Computed values

CH4N2Se [P4/nmm], at 0.5 GPa | SOGGA11 | hole mass (harmonic mean over directions): 2.329 m_e
Mg-Hf-Ti-Ag compound Mg₃HfTi₂Ag₆ [Cmmm], -2% uniaxial strain along [100] | PBEsol+DMFT | largest lasting moment of a d shell in the paramagnet: 0.720 μB | largest instantaneous moment of a d shell: 1.796 μB | mass enhancement of the quasiparticles: 1.453